Simulation summary

Formula & Symmetry & System & Theory & Remark & Result \\
\hline
tetragonal Mg$_{2}$Sr$_{2}$SiGe & P4mm, #99 & neutral $\mathrm{V_{Sr}}$ (next to 4 Ge, 4 Mg and 1 Si), 24-atom cell, chemical potentials of the pure elements & MACE-MPA-0 (machine-learned potential) & - & defect formation energy 2.25 eV \\
HfCrAuSi2 & I-4m2 & - & SOGGA & - & net moment 0.44 μB per atom \\
MoFe3Co & P1 & - & DFT (PBEsol) & - & theoretical band gap 0.00 eV \\
TaCu5 & P4/mmm & (101) surface, 7.8 Å film & DFT (r2SCAN) & - & surface energy 2.02 J/m² \\
trigonal GeBiTe$_{3}$ & P$\bar{3}$1m, #162 & atomically thin sheet, thickness of 3 layers & r2SCAN+D3(BJ) & - & mean distance to the nearest neighbour 2.668 Å; height between the outermost atoms 18.57 Å; mean spacing of the layers 7.274 Å \\
Ti5Co2 & C2/c & neutral Co-on-Ti antisite (13-fold site), 28-atom cell & BEEF-vdW & doubtful: the average over energy may be far from the value at the Fermi level itself, and can even change the other way & density of states within about 0.4 eV of the Fermi level 1.100 states/eV per atom \\
Ti4VGe3 & C2/c & Mn substituting for V, 1 in 4 & DFT (PBEsol) & - & substitution energy 0.25 eV \\
PtAu5Ag4 & P4/mmm & (101) surface, 11.3 Å film & DFT (r2SCAN) & doubtful & density of states within about 0.2 eV of the Fermi level 0.396 states/eV per atom \\
BaCaPdAg & C2 & - & hybrid DFT (HSE06) & - & theoretical band gap 0.00 eV \\
tetragonal GaZn$_{4}$Au & P4/mmm, #123 & - & PET-OMat-S (machine-learned potential) & - & bulk modulus 78 GPa \\
orthorhombic UO$_{2}$Br & Cmcm, #63 & atomically thin sheet, thickness of 2 layers & HSE06+D3(BJ) & - & net moment 0.25 μB per atom \\
orthorhombic SrBa$_{3}$SeTe$_{3}$ & Amm2, #38 & - & hybrid DFT (HSE06) & - & hole mass (harmonic mean over directions) 0.408 m_e; energy of mixing from Ba4SeTe3 and Sr4SeTe3 in the Cmmm structure 12.68 meV/atom \\